DFT results

r2SCAN+U run on (110) Mn2BaSi2O7 surface [C2/c] finished: surface energy = 0.78 J m⁻²